First-principles data

[DFT-LDA] CuTiZr₂ (P4₂/mmc): DOS near E_F (about ±0.2 eV) = 1.348 states/eV per atom
[r2SCAN meta-GGA] Al₃InAs₂Sb₂ (Cm): formation energy = -0.36 eV per atom